Computed values

At the rSCAN level, CaSr2BaSb2O in I4mm, #107 shows a formation energy from the elements of -1.79 eV atom⁻¹. According to AM05, Ti4O5 in I4/m has a DOS near E_F (about ±0.4 eV) of 0.503 states/eV per atom. At the hybrid DFT (HSE06) level, As(Ge) (site 5 of 8) in Sn3Si5Ge8 in R3m, #160 (1 in 24) shows a DOS near E_F (about ±0.4 eV) of 0.111 states/eV per atom. At the DFT-PBEsol level, the (100) face of Cr7V in I4/mmm, #139 (4.0 Å film) shows an E_surf of 3.43 J/m^2. According to DFT (LDA), a (001) film of Sn2Cu (about 12 Å thick, with Sb for the outermost Sn) has a calculated E_g of 0.00 eV. According to WC, ScZrCoZn in F-43m has a DOS near E_F (about ±0.4 eV) of 0.808 states/eV per atom. According to DFT-PBEsol, the (11-20) face of Ni5PtCo in R3m, #160 (5.1 Å film) has an electron work function of 4.73 eV. According to hybrid DFT (HSE06), Hg2Ca3P4 in C2/m, #12 has a calculated E_g of 0.22 eV. At the hybrid DFT (HSE06) level, Ca2Sb2O7 in Fd-3m shows a calculated widest DOS gap near the Fermi level E_F of 1.449 eV and a calculated ε(lowest unoccupied) − ε(highest occupied) of 1.449 eV. Experiment gives Ca2Sb2O7 (weberite, Imma) a band gap of 3.9 eV. According to DFT (r2SCAN), a sheet of ZrCl has a DOS near E_F (about ±0.4 eV) of 0.445 states/eV per atom. At the DFT-PBEsol level, neutral V(In) (site 3 of 3) in Al4In3P6As in Cm, #8 (42-atom cell) (remark: doubtful) shows a total spin moment per cell of 0.499 μB and a largest local magnetic moment (spin contribution) of 0.195 μB. According to r2SCAN+D3(BJ), ScSbSeTe2 in C2/m has a DOS near E_F (about ±0.4 eV) of 0.183 states/eV per atom. At the PBEsol+DMFT level, the (111) face of InTi3 in Pm-3m, #221 (4.7 Å film) shows a max. long-lived d moment (PM state) of 0.415 μB, a max. d-shell μ_inst of 1.728 μB and a QP mass enhancement of 1.328. At the MACE-MPA-0 (machine-learned potential) level, Sn8Pd5Ni in P1, #1 shows a volume per atom of 20.8 A^3/atom. At the DFT-PBEsol level, the (010) face of TiAl2SrO6 in C2/c, #15 (11.0 Å film) shows an IP of 6.53 eV. According to DFT (r2SCAN), neutral V(Sc) in ZnTiSc2N in P4/mmm, #123 (30-atom cell) has a DOS near E_F (about ±0.4 eV) of 0.635 states/eV per atom. At the DFT (LDA) level, the (110) face of Cu2FeSc8 in C2/m, #12 (4.5 Å film) (remark: doubtful: it includes the strain energy of another functional's geometry) shows an E_surf of 1.38 J/m^2. According to hybrid DFT (HSE06), the (11-20) face of LaSeF in P63/mmc, #194 (8.4 Å film) has a conduction band minimum below the vacuum level of 2.52 eV. At the BLYP level, InMg2Ba6 in Fmmm, #69 (remark: doubtful: it includes the strain energy of another functional's geometry) shows a formation energy from the elements of -0.18 eV atom⁻¹. According to EV93, clinopyroxene CaZnGe2O6 in C2/c has a calculated E_g of 3.20 eV. According to r2SCAN+rVV10, P(B) in Ga2Co21B6 in Fm-3m, #225 (1 in 6) has a DOS near E_F (about ±0.4 eV) of 0.894 states/eV per atom, a spin polarization P close to the Fermi level of -56.08 %, a total spin moment per cell of 25.8 μB and a largest local magnetic moment (spin contribution) of 2.071 μB. According to DFT-PBEsol, Cu3Si in C2/m, #12 has a DOS near E_F (about ±0.4 eV) of 0.307 states/eV per atom. At the hybrid DFT (HSE06) level, Al3P2Sb in P-4m2 shows a calculated widest DOS gap near the Fermi level E_F of 1.240 eV and a calculated ε(lowest unoccupied) − ε(highest occupied) of 1.240 eV. At the DFT-PBEsol level, Zn substituting for Cu in CaMg2Cu2 in I4/mmm (1 in 10) shows a substitutional energy of -0.22 eV.